Calculated properties

Within r2SCAN+rVV10, FeAu$_{5}$Ag$_{2}$ (I4/mmm, #139) is found to have a density of states within about 0.2 eV of the Fermi level of 0.323 states/eV per atom, a spin polarisation near the Fermi level of -18.33 %, a largest spin moment on one atom of 3.424 μB and an orbital moment of the most magnetic element of 0.031 μB.